Relaxed structures from a DFT study of interstitial H at the 90° Shockley partial in Ge (Fd-3m)

They can include metastable forms and reference structures, such as a clean host or a free molecule. Learned potentials proposed many of the starting structures, and made any amorphous part.

The defect in the dipole's cell (Ge576H, charge +1), relaxed in r2SCAN:
577
Lattice="19.6666 -19.7399 -0.006 21.9507 19.7399 -0.0039 0 0 16.0607" pbc="T T T"
Ge 17.184 -13.561 0.036
Ge 24.106 -13.554 0.039
Ge 19.495 -12.74 0.031
Ge 26.374 -12.681 0.032
Ge 12.454 -10.293 0.025
Ge 7.803 -6.952 0.05
Ge 10.133 -6.048 0.046
Ge 33.217 -3.06 0.046
Ge 32.081 3.502 0.026
Ge 32.079 6.028 0.02
Ge 34.408 6.942 0.032
Ge 27.417 9.452 -0.003
Ge 29.756 10.283 0.026
Ge 15.839 12.705 0.024
Ge 22.719 12.745 0.031
Ge 18.112 13.567 0.028
Ge 25.032 13.563 0.041
Ge 21.939 -16.855 0.09
Ge 17.291 -16.025 0.072
Ge 10.122 -3.525 0.069
Ge 5.286 -2.872 0.107
Ge 36.935 2.869 0.075
Ge 9.04 3.03 0.117
Ge 4.545 3.728 0.097
Ge 18.015 16.022 0.074
Ge 24.929 16.028 0.083
Ge 20.29 16.861 0.08
Ge 33.097 -0.64 0.172
Ge 39.667 -0.411 0.151
Ge 2.596 0.421 0.184
Ge 37.324 0.411 0.194
Ge 4.948 -0.41 0.259
Ge 9.488 0.652 0.545
Ge 11.861 0.668 1.496
Ge 16.44 -0.416 1.771
Ge 18.798 0.41 1.838
Ge 25.719 0.416 1.816
Ge 29.774 -10.215 1.944
Ge 32.079 -7.071 1.94
Ge 20.654 -6.167 1.949
Ge 27.516 -6.172 1.937
Ge 20.767 -3.701 1.913
Ge 27.599 -3.736 1.916
Ge 13.727 -3.635 1.901
Ge 16.127 -2.868 1.899
Ge 23.097 -2.861 1.91
Ge 29.876 -2.912 1.937
Ge 30.421 -0.513 1.901
Ge 23.369 -0.404 1.851
Ge 19.097 2.864 1.897
Ge 26.069 2.865 1.913
Ge 12.307 3.049 1.867
Ge 28.472 3.637 1.92
Ge 21.429 3.703 1.91
Ge 14.619 3.757 1.882
Ge 14.678 6.198 1.926
Ge 16.98 6.998 1.946
Ge 10.121 7.109 1.943
Ge 12.431 10.252 1.946
Ge 13.66 -13.609 2.049
Ge 20.658 -13.565 2.045
Ge 15.985 -12.759 2.036
Ge 22.952 -12.736 2.039
Ge 15.963 -10.282 2.004
Ge 22.91 -10.278 1.997
Ge 18.291 -9.462 1.994
Ge 11.288 -9.433 2.034
Ge 25.2 -9.434 1.989
Ge 18.326 -6.993 1.955
Ge 25.221 -6.988 1.955
Ge 11.303 -6.922 2.04
Ge 34.357 -6.235 2.028
Ge 13.659 -6.121 1.957
Ge 28.542 6.118 1.967
Ge 21.546 6.169 1.95
Ge 30.906 6.901 2.024
Ge 23.876 6.993 1.959
Ge 17.002 9.446 1.984
Ge 30.922 9.414 2.031
Ge 23.913 9.461 1.997
Ge 19.295 10.284 1.994
Ge 26.243 10.276 2.008
Ge 19.258 12.743 2.033
Ge 26.22 12.751 2.044
Ge 21.555 13.567 2.043
Ge 18.478 -16.853 2.088
Ge 20.772 -16.025 2.089
Ge 6.594 -6.151 2.062
Ge 34.31 -3.802 2.077
Ge 6.515 -3.675 2.101
Ge 36.536 -2.872 2.079
Ge 8.833 -2.771 2.115
Ge 33.339 2.763 2.07
Ge 5.691 2.896 2.115
Ge 35.675 3.65 2.069
Ge 7.913 3.828 2.113
Ge 7.85 6.261 2.051
Ge 21.447 16.027 2.084
Ge 23.741 16.854 2.097
Ge 1.483 -0.419 2.187
Ge 36.137 -0.419 2.191
Ge 40.756 0.422 2.165
Ge 33.697 0.307 2.328
Ge 6.057 0.442 2.29
Ge 8.435 -0.328 2.482
Ge 12.927 -0.315 3.577
Ge 29.027 0.333 3.717
Ge 15.322 0.423 3.755
Ge 28.62 -7.025 3.941
Ge 30.934 -6.321 3.943
Ge 30.918 -3.926 3.904
Ge 17.274 -3.703 3.914
Ge 24.196 -3.697 3.928
Ge 19.631 -2.879 3.917
Ge 26.504 -2.875 3.909
Ge 12.559 -2.766 3.9
Ge 19.91 -0.421 3.857
Ge 26.713 -0.419 3.864
Ge 22.256 0.423 3.868
Ge 29.577 2.753 3.946
Ge 15.668 2.871 3.882
Ge 22.56 2.88 3.919
Ge 17.986 3.693 3.907
Ge 24.918 3.704 3.922
Ge 11.259 3.936 3.899
Ge 18.094 6.156 3.949
Ge 11.262 6.338 3.938
Ge 13.577 7.042 3.936
Ge 17.176 -13.567 4.049
Ge 19.488 -12.746 4.045
Ge 26.369 -12.69 4.047
Ge 12.448 -10.3 4.04
Ge 19.452 -10.281 4.007
Ge 26.333 -10.255 4
Ge 14.785 -9.461 4.007
Ge 21.762 -9.455 3.999
Ge 28.623 -9.442 3.955
Ge 14.818 -6.974 3.97
Ge 21.791 -6.992 3.964
Ge 17.169 -6.172 3.958
Ge 24.097 -6.155 3.957
Ge 32.06 6.02 4.047
Ge 25.031 6.172 3.965
Ge 34.394 6.932 4.047
Ge 20.404 6.991 3.96
Ge 27.383 6.973 3.977
Ge 13.576 9.464 3.956
Ge 20.439 9.456 3.998
Ge 27.417 9.456 4.013
Ge 15.869 10.27 3.993
Ge 22.751 10.279 4.008
Ge 29.758 10.28 4.039
Ge 15.833 12.707 4.035
Ge 22.719 12.745 4.046
Ge 18.106 13.569 4.043
Ge 21.937 -16.859 4.104
Ge 17.278 -16.031 4.084
Ge 24.101 -13.56 4.054
Ge 7.805 -6.955 4.063
Ge 10.134 -6.049 4.06
Ge 10.124 -3.525 4.083
Ge 33.138 -3.012 4.08
Ge 5.287 -2.873 4.122
Ge 36.919 2.865 4.087
Ge 9.042 3.03 4.132
Ge 32.046 3.491 4.061
Ge 4.543 3.724 4.112
Ge 25.033 13.563 4.056
Ge 18.003 16.026 4.085
Ge 24.929 16.027 4.097
Ge 20.279 16.859 4.096
Ge 39.617 -0.418 4.165
Ge 2.596 0.418 4.201
Ge 37.255 0.403 4.195
Ge 4.949 -0.411 4.274
Ge 32.603 -0.634 4.395
Ge 9.494 0.653 4.558
Ge 11.865 0.668 5.51
Ge 30.259 -0.629 5.551
Ge 16.438 -0.416 5.79
Ge 27.518 -6.184 5.946
Ge 20.758 -3.704 5.934
Ge 27.576 -3.745 5.919
Ge 13.727 -3.635 5.917
Ge 29.885 -3.026 5.896
Ge 16.126 -2.868 5.915
Ge 23.084 -2.864 5.931
Ge 23.328 -0.405 5.899
Ge 18.795 0.409 5.859
Ge 25.656 0.432 5.877
Ge 19.096 2.864 5.914
Ge 26.048 2.877 5.939
Ge 12.308 3.05 5.882
Ge 21.427 3.704 5.928
Ge 28.449 3.657 5.947
Ge 14.619 3.757 5.897
Ge 14.678 6.199 5.941
Ge 15.962 -10.281 6.019
Ge 22.909 -10.278 6.012
Ge 29.774 -10.22 5.959
Ge 18.29 -9.463 6.009
Ge 11.287 -9.432 6.049
Ge 25.2 -9.436 6.003
Ge 32.082 -7.085 5.955
Ge 18.323 -6.995 5.972
Ge 25.219 -6.989 5.968
Ge 20.65 -6.169 5.966
Ge 34.352 -6.229 6.037
Ge 13.659 -6.121 5.972
Ge 28.533 6.133 5.991
Ge 21.546 6.169 5.966
Ge 30.899 6.91 6.045
Ge 16.98 6.999 5.96
Ge 23.875 6.994 5.975
Ge 10.122 7.105 5.959
Ge 17.001 9.447 5.997
Ge 30.92 9.42 6.049
Ge 23.914 9.461 6.012
Ge 12.433 10.241 5.966
Ge 19.295 10.284 6.007
Ge 26.243 10.278 6.024
Ge 19.256 12.744 6.045
Ge 18.473 -16.854 6.098
Ge 20.769 -16.026 6.101
Ge 13.659 -13.601 6.063
Ge 20.656 -13.566 6.059
Ge 15.985 -12.757 6.051
Ge 22.951 -12.737 6.054
Ge 11.303 -6.922 6.055
Ge 6.597 -6.152 6.076
Ge 34.282 -3.792 6.079
Ge 6.519 -3.676 6.114
Ge 36.517 -2.885 6.093
Ge 8.835 -2.772 6.129
Ge 33.362 2.758 6.093
Ge 5.693 2.895 6.129
Ge 35.685 3.663 6.083
Ge 7.914 3.827 6.128
Ge 7.85 6.259 6.066
Ge 26.222 12.751 6.058
Ge 21.553 13.567 6.056
Ge 21.445 16.028 6.097
Ge 23.74 16.853 6.111
Ge 1.473 -0.42 6.195
Ge 36.132 -0.434 6.227
Ge 40.737 0.419 6.167
Ge 6.067 0.442 6.3
Ge 33.722 0.3 6.356
Ge 8.442 -0.328 6.493
Ge 12.925 -0.314 7.594
Ge 29.25 0.319 7.652
Ge 26.851 -0.41 7.814
Ge 15.32 0.424 7.773
Ge 30.939 -3.912 7.923
Ge 17.271 -3.702 7.933
Ge 24.21 -3.686 7.939
Ge 19.626 -2.879 7.937
Ge 26.526 -2.86 7.918
Ge 12.558 -2.765 7.915
Ge 19.896 -0.42 7.886
Ge 22.235 0.428 7.907
Ge 29.631 2.771 7.931
Ge 15.666 2.872 7.899
Ge 22.553 2.883 7.941
Ge 17.984 3.693 7.923
Ge 24.911 3.711 7.949
Ge 11.259 3.934 7.915
Ge 19.456 -10.277 8.022
Ge 26.337 -10.251 8.015
Ge 14.788 -9.456 8.023
Ge 21.767 -9.45 8.014
Ge 28.628 -9.438 7.97
Ge 14.818 -6.971 7.986
Ge 21.797 -6.986 7.978
Ge 28.626 -7.019 7.956
Ge 30.942 -6.313 7.952
Ge 17.169 -6.171 7.974
Ge 24.106 -6.148 7.971
Ge 18.094 6.154 7.963
Ge 25.027 6.178 7.986
Ge 11.262 6.336 7.955
Ge 13.578 7.039 7.954
Ge 20.404 6.99 7.975
Ge 27.378 6.981 7.999
Ge 13.577 9.459 7.975
Ge 20.44 9.454 8.01
Ge 27.415 9.462 8.033
Ge 15.869 10.271 8.005
Ge 22.752 10.278 8.022
Ge 15.833 12.709 8.044
Ge 21.941 -16.856 8.114
Ge 17.285 -16.027 8.098
Ge 17.178 -13.563 8.064
Ge 24.105 -13.557 8.067
Ge 19.491 -12.742 8.06
Ge 26.373 -12.687 8.062
Ge 12.451 -10.291 8.056
Ge 7.804 -6.951 8.08
Ge 10.134 -6.047 8.075
Ge 10.124 -3.525 8.099
Ge 33.164 -3.013 8.112
Ge 5.291 -2.874 8.133
Ge 36.925 2.871 8.101
Ge 9.041 3.03 8.147
Ge 32.081 3.516 8.072
Ge 4.545 3.727 8.125
Ge 32.072 6.038 8.064
Ge 34.404 6.944 8.063
Ge 29.756 10.285 8.056
Ge 22.722 12.743 8.057
Ge 18.106 13.568 8.056
Ge 25.035 13.562 8.07
Ge 18.002 16.025 8.097
Ge 24.934 16.025 8.108
Ge 20.279 16.861 8.109
Ge 39.622 -0.414 8.18
Ge 2.612 0.421 8.196
Ge 37.256 0.408 8.215
Ge 4.958 -0.411 8.279
Ge 32.707 -0.63 8.497
Ge 9.49 0.652 8.575
Ge 11.861 0.667 9.526
Ge 30.356 -0.643 9.571
Ge 16.432 -0.416 9.81
Ge 20.77 -3.698 9.947
Ge 27.59 -3.732 9.932
Ge 13.724 -3.634 9.933
Ge 29.906 -3.026 9.917
Ge 16.123 -2.867 9.932
Ge 23.101 -2.857 9.943
Ge 23.393 -0.401 9.892
Ge 18.785 0.412 9.884
Ge 25.756 0.422 9.852
Ge 19.092 2.866 9.933
Ge 26.073 2.873 9.946
Ge 12.306 3.049 9.898
Ge 21.423 3.707 9.949
Ge 14.617 3.758 9.915
Ge 15.967 -10.274 10.034
Ge 22.915 -10.271 10.027
Ge 29.775 -10.217 9.975
Ge 18.295 -9.457 10.024
Ge 25.207 -9.429 10.018
Ge 32.083 -7.076 9.972
Ge 18.329 -6.989 9.987
Ge 25.228 -6.98 9.983
Ge 20.657 -6.164 9.981
Ge 27.528 -6.174 9.961
Ge 13.659 -6.12 9.988
Ge 28.478 3.639 9.951
Ge 28.544 6.123 9.998
Ge 14.677 6.2 9.96
Ge 21.544 6.172 9.984
Ge 16.98 6.996 9.972
Ge 23.873 6.997 9.995
Ge 10.122 7.107 9.975
Ge 17.004 9.443 10.006
Ge 23.913 9.464 10.03
Ge 12.433 10.248 9.981
Ge 19.297 10.28 10.02
Ge 26.241 10.28 10.043
Ge 18.487 -16.847 10.109
Ge 20.779 -16.019 10.113
Ge 13.669 -13.59 10.079
Ge 20.663 -13.559 10.073
Ge 15.994 -12.749 10.067
Ge 22.957 -12.731 10.068
Ge 11.288 -9.428 10.065
Ge 11.303 -6.919 10.071
Ge 34.361 -6.24 10.054
Ge 6.595 -6.15 10.092
Ge 34.3 -3.807 10.105
Ge 6.516 -3.674 10.13
Ge 36.53 -2.889 10.112
Ge 8.834 -2.771 10.145
Ge 33.383 2.769 10.113
Ge 5.691 2.896 10.144
Ge 35.703 3.674 10.099
Ge 7.913 3.827 10.143
Ge 7.85 6.26 10.082
Ge 30.906 6.915 10.062
Ge 30.921 9.424 10.065
Ge 19.263 12.738 10.054
Ge 26.22 12.754 10.076
Ge 21.559 13.564 10.067
Ge 21.454 16.024 10.103
Ge 23.748 16.852 10.119
Ge 1.507 -0.418 10.192
Ge 40.793 0.431 10.151
Ge 36.174 -0.432 10.261
Ge 6.059 0.442 10.316
Ge 33.782 0.323 10.444
Ge 8.436 -0.328 10.51
Ge 12.919 -0.315 11.611
Ge 29.317 0.318 11.69
Ge 26.903 -0.407 11.832
Ge 15.312 0.424 11.789
Ge 17.277 -3.699 11.945
Ge 19.634 -2.875 11.949
Ge 26.545 -2.853 11.937
Ge 12.556 -2.766 11.932
Ge 19.924 -0.419 11.89
Ge 22.279 0.423 11.906
Ge 29.655 2.774 11.949
Ge 15.664 2.871 11.915
Ge 17.981 3.696 11.94
Ge 11.258 3.935 11.93
Ge 19.463 -10.269 12.037
Ge 26.34 -10.247 12.031
Ge 14.792 -9.452 12.038
Ge 21.774 -9.443 12.029
Ge 28.63 -9.43 11.986
Ge 14.821 -6.967 12
Ge 21.805 -6.979 11.994
Ge 28.632 -7.009 11.975
Ge 30.948 -6.298 11.972
Ge 17.172 -6.167 11.989
Ge 24.115 -6.14 11.986
Ge 30.956 -3.895 11.954
Ge 24.225 -3.678 11.954
Ge 22.566 2.881 11.951
Ge 24.926 3.701 11.959
Ge 18.091 6.159 11.981
Ge 25.033 6.17 11.997
Ge 11.261 6.338 11.971
Ge 13.575 7.046 11.972
Ge 20.402 6.993 11.992
Ge 27.386 6.967 12.012
Ge 13.575 9.469 11.994
Ge 20.438 9.457 12.028
Ge 27.418 9.453 12.045
Ge 15.875 10.258 12.018
Ge 22.75 10.281 12.039
Ge 21.939 -16.855 12.132
Ge 17.305 -16.014 12.111
Ge 17.191 -13.552 12.078
Ge 24.105 -13.555 12.084
Ge 19.502 -12.734 12.074
Ge 26.374 -12.684 12.077
Ge 12.455 -10.286 12.071
Ge 7.803 -6.951 12.095
Ge 10.133 -6.047 12.091
Ge 10.121 -3.525 12.115
Ge 33.189 -3.005 12.129
Ge 36.952 2.884 12.113
Ge 32.102 3.525 12.089
Ge 4.545 3.728 12.141
Ge 32.081 6.046 12.08
Ge 34.412 6.952 12.08
Ge 29.756 10.286 12.072
Ge 15.847 12.69 12.053
Ge 22.72 12.746 12.075
Ge 18.119 13.557 12.066
Ge 25.032 13.565 12.087
Ge 18.026 16.011 12.104
Ge 24.931 16.029 12.125
Ge 20.299 16.857 12.115
Ge 5.288 -2.872 12.15
Ge 39.716 -0.411 12.159
Ge 2.601 0.421 12.22
Ge 37.402 0.436 12.167
Ge 9.039 3.031 12.163
Ge 4.951 -0.41 12.299
Ge 32.755 -0.622 12.546
Ge 9.486 0.652 12.591
Ge 11.857 0.668 13.543
Ge 30.378 -0.6 13.677
Ge 16.438 -0.416 13.817
Ge 13.726 -3.634 13.947
Ge 29.922 -2.994 13.946
Ge 16.125 -2.867 13.945
Ge 23.417 -0.403 13.905
Ge 18.795 0.411 13.884
Ge 25.792 0.411 13.879
Ge 19.096 2.866 13.943
Ge 12.305 3.049 13.913
Ge 14.616 3.757 13.929
Ge 15.973 -10.267 14.049
Ge 22.918 -10.269 14.043
Ge 29.775 -10.213 13.992
Ge 18.3 -9.452 14.04
Ge 25.209 -9.424 14.034
Ge 32.08 -7.054 14.001
Ge 18.332 -6.986 14.001
Ge 25.233 -6.974 14.001
Ge 20.66 -6.161 13.995
Ge 27.534 -6.161 13.98
Ge 13.66 -6.12 14.003
Ge 20.775 -3.696 13.959
Ge 27.605 -3.717 13.957
Ge 23.107 -2.856 13.957
Ge 26.083 2.866 13.96
Ge 28.486 3.623 13.972
Ge 21.428 3.705 13.957
Ge 28.549 6.111 14.014
Ge 14.677 6.199 13.973
Ge 21.545 6.171 13.996
Ge 16.979 6.999 13.992
Ge 23.876 6.993 14.006
Ge 10.122 7.111 13.99
Ge 17.003 9.447 14.029
Ge 23.913 9.461 14.043
Ge 12.429 10.265 14.001
Ge 19.296 10.283 14.039
Ge 18.483 -16.848 14.131
Ge 20.777 -16.02 14.132
Ge 13.685 -13.575 14.093
Ge 20.663 -13.559 14.09
Ge 16.006 -12.739 14.082
Ge 22.958 -12.729 14.085
Ge 11.289 -9.429 14.081
Ge 11.303 -6.919 14.086
Ge 34.377 -6.263 14.058
Ge 6.594 -6.15 14.108
Ge 34.33 -3.843 14.098
Ge 6.514 -3.674 14.147
Ge 36.558 -2.905 14.11
Ge 33.427 2.777 14.114
Ge 35.728 3.696 14.115
Ge 7.85 6.262 14.098
Ge 30.906 6.916 14.075
Ge 30.921 9.424 14.078
Ge 26.242 10.277 14.055
Ge 19.26 12.742 14.077
Ge 26.219 12.752 14.09
Ge 21.556 13.568 14.087
Ge 21.451 16.028 14.126
Ge 23.745 16.855 14.14
Ge 8.831 -2.771 14.161
Ge 1.494 -0.417 14.223
Ge 36.384 -0.434 14.181
Ge 40.772 0.427 14.195
Ge 5.69 2.897 14.161
Ge 7.912 3.829 14.159
Ge 6.055 0.442 14.335
Ge 34.104 0.377 14.276
Ge 8.433 -0.328 14.527
Ge 12.924 -0.315 15.624
H 31.684 -0.335 15.675
Ge 15.32 0.424 15.8
Ge 12.558 -2.766 15.946
Ge 19.916 -0.419 15.896
Ge 26.91 -0.418 15.885
Ge 29.328 0.271 15.862
Ge 22.265 0.423 15.902
Ge 15.667 2.871 15.928
Ge 11.258 3.935 15.945
Ge 26.341 -10.243 16.047
Ge 21.769 -9.447 16.045
Ge 28.633 -9.422 16.001
Ge 14.821 -6.97 16.015
Ge 21.801 -6.983 16.008
Ge 28.635 -6.998 15.995
Ge 17.171 -6.169 16.003
Ge 30.942 -6.249 16
Ge 24.11 -6.144 16.003
Ge 30.935 -3.831 16.011
Ge 17.277 -3.701 15.959
Ge 24.222 -3.683 15.969
Ge 19.634 -2.877 15.96
Ge 26.539 -2.859 15.965
Ge 29.639 2.742 15.977
Ge 22.564 2.88 15.961
Ge 17.984 3.694 15.953
Ge 24.925 3.7 15.967
Ge 18.093 6.156 15.995
Ge 25.032 6.169 16.009
Ge 11.261 6.338 15.985
Ge 13.576 7.043 15.983
Ge 20.404 6.991 16.006
Ge 27.386 6.967 16.021
Ge 13.577 9.464 16.003
Ge 20.439 9.456 16.044
Ge 15.872 10.268 16.041
Ge 19.459 -10.275 16.053
Ge 14.79 -9.455 16.053
Ge 22.751 10.28 16.054
